DFT results

bare W(110) slab, HfCl4 adsorbed on a full inhibitor layer of ethanethiol (bound by EtSH → C2H5S* + ½ H2; 6.1 per nm²), 1.48 nm² cell
functional: optB88-vdW//r²SCAN+rVV10
remark: not checked against measurements
energy change on adsorption of the intact molecule (negative if bound): -0.40 eV

formation of the HfOF⁺/F⁻ ion pair in electron collisions with free HfOF₂ molecules
functional: CCSD(T)//ωB97X-D3(BJ)
remark: not checked against measurements
0 K thermochemical limit for the reaction: 10.74 eV